First-principles data

diamond cubic silicon, B_Si–N_Si pair, charge -1, spin 1/2, about C3v symmetry, nucleus: Si with 4 Si at 2.35 to 2.36 Å, 3.42 Å from the atom with the most spin, mean of 3 alike / DD-PBE0 on HSE06 geometries (remark: sensitive to the k-mesh; the isotropic part lacks core polarization) / isotropic ²⁹Si hyperfine parameter A_iso -47.0 MHz / ²⁹Si anisotropic HFCC A_aniso (A∥ = A_iso + 2A_aniso) -2.62 MHz
β-Si3N4 (space group P63/m), Mg on Si's site next to interstitial H, charge 0, spin 1/2, about Cs symmetry, nucleus: Si with 4 N at 1.73 to 1.74 Å, 3.33 Å from the atom with the most spin, mean of 2 alike / PBEsol on HSE06 geometries (remark: the isotropic part lacks core polarization) / isotropic ²⁹Si hyperfine parameter A_iso 3.86 MHz / ²⁹Si anisotropic HFCC A_aniso (A∥ = A_iso + 2A_aniso) -0.47 MHz
4H-silicon carbide, Mn_Si, 4H polytype, charge 0, spin 3/2, on the hexagonal site of Si, about C3v symmetry, nucleus: Si with 4 C at 1.85 to 1.89 Å, 3.09 Å from the atom with the most spin, mean of 3 alike / DD-PBE0 on HSE06 geometries (remark: may be spin-contaminated; the isotropic part lacks core polarization) / isotropic ²⁹Si hyperfine parameter A_iso -2.75 MHz / ²⁹Si anisotropic HFCC A_aniso (A∥ = A_iso + 2A_aniso) -0.51 MHz
α-quartz silica, V_O, charge -1, spin 1/2, about C1 symmetry, nucleus: Si with 3 O at 1.66 to 1.70 Å and 1 Si at 2.43 Å, 2.43 Å from the atom with the most spin / HSE06 hybrid DFT (remark: a lower, rearranged state exists; the isotropic part lacks core polarization) / isotropic ²⁹Si hyperfine parameter A_iso -603 MHz / ²⁹Si anisotropic HFCC A_aniso (A∥ = A_iso + 2A_aniso) -26.4 MHz
zinc-blende Si0.5Ge0.5 (space group F-43m), C_i, an ordered alloy, charge +1, spin 1/2, about C2v symmetry, nucleus: Si with 4 Ge at 2.38 to 2.40 Å, 5.39 Å from the atom with the most spin, mean of 4 alike / HSE06 hybrid DFT (remark: sensitive to the k-mesh; rough, as it's sensitive to the k-mesh; the isotropic part lacks core polarization) / isotropic ²⁹Si hyperfine parameter A_iso -8.67 MHz / ²⁹Si anisotropic HFCC A_aniso (A∥ = A_iso + 2A_aniso) -1.68 MHz